Computed values

r2SCAN+rVV10 run on bare Al(111), Cl atom (bonded to Mo, and to Al of the surface; one of 2 alike) of intact adsorbed MoO2Cl2, coverage 0.91 per nm² (remark: partly dissociated, with a bond stretched by over 18%; at best metastable, as a reacted form is lower) finished: bond length Cl-Mo = 2.69 Å, bond length Cl-Al (to the surface) = 2.39 Å, height above the adsorbate-free surface's top heavy atom = 2.6 Å
r2SCAN+rVV10 run on dried a-SiO₂ with strained, exposed Si atoms and 1.4 free OH groups per nm², Cl atom (in Cl4MoO; bonded to Mo; accepting an H bond from O; one of 4 alike) of reacted MoOCl4 (inserted into a surface Si-O bond), at a coverage of 0.69/nm² (remark: one small patch, and a learned potential made the glass; the surface is metastable, as it has a lower form; other products may be lower) finished: bond length Cl-Mo = 2.36 Å, hydrogen-bond length from H to its acceptor (accepted from O) = 2.35 Å, height above the adsorbate-free surface's top heavy atom = 1.9 Å
r2SCAN+rVV10 run on clean W(110), Cl atom (in Cl3Mo; bonded to Mo, and to W of the surface) of the adsorbed product of the step MoCl4* → MoCl3* + Cl* (earlier: MoCl5 dissociates at its bond to Cl), at a coverage of 0.88/nm² (remark: the product may have lower forms) finished: bond length Cl-Mo = 2.39 Å, bond length Cl-W (to the surface) = 2.57 Å, height above the adsorbate-free surface's top heavy atom = 2.6 Å
r2SCAN+rVV10 run on bare cubic TaN(100), distorted, Cl atom (bonded to Mo, and to Ta of the surface; one of 2 alike) of intact adsorbed MoO2Cl2, coverage 0.65 per nm² (remark: the thin slab distorts; the surface is metastable, as it has a lower form) finished: bond length Cl-Mo = 2.58 Å, bond length Cl-Ta (to the surface) = 2.51 Å, height above the adsorbate-free surface's top heavy atom = 1.8 Å
r2SCAN+rVV10 run on TiN(111) slab capped by a complete layer of NH in place of the next N plane, Cl atom (in ClMoO2; bonded to Mo; accepting 2 H bonds from N) of the adsorbed product of the step N-H* + MoO2Cl2 → N-MoO2Cl* + HCl, at a coverage of 1.08/nm² (remark: an idealized termination; the product may have lower forms) finished: bond length Cl-Mo = 2.31 Å, shortest hydrogen-bond length from H to its acceptor (accepted from N) = 2.53 Å, height above the adsorbate-free surface's top heavy atom = 3.0 Å
r2SCAN+rVV10 run on Ge(100)-(2×1), with one H on each dimer atom, Cl atom (in ClMoO2; bonded to Mo) of the adsorbed product of the step Ge-H* + MoO2Cl2 → Ge-MoO2Cl* + HCl, coverage 0.78 per nm² (remark: the product may have lower forms) finished: bond length Cl-Mo = 2.27 Å, height above the adsorbate-free surface's top heavy atom = 2.4 Å
r2SCAN+rVV10 run on clean (001) face of TiSi₂ in the C54 structure, Cl atom (in ClMoO2; bonded to Mo, and to Ti of the surface) of reacted MoO2Cl2 (split into ClMoO2 (on Si and Ti) and Cl (on Ti)), at a coverage of 0.64/nm² (remark: the thin slab distorts; the surface is metastable, as it has a lower form; other products may be lower) finished: bond length Cl-Mo = 2.42 Å, bond length Cl-Ti (to the surface) = 2.48 Å, height above the adsorbate-free surface's top heavy atom = 2.5 Å
r2SCAN+rVV10 run on HfO₂(001) (monoclinic, fluorinated, bridging F: 7.6 nm⁻²), Cl atom (bonded to Mo, and to Hf of the surface) of intact adsorbed MoO2Cl2, at a coverage of 0.95/nm² (remark: one of several forms of this termination; the surface is metastable, as it has a lower form; partly dissociated, with a bond stretched by over 18%) finished: bond length Cl-Mo = 2.65 Å, bond length Cl-Hf (to the surface) = 2.58 Å, height above the adsorbate-free surface's top heavy atom = 1.5 Å